formula	space group	theory	average volume per atom [Å3/atom]
Ti2PdSiGe	Pmc21	BEEF-vdW	15.5